NbOCl2 (C2)
functional: DD-r2SCANH with spin-orbit coupling
theoretical E_gap: 2.49 eV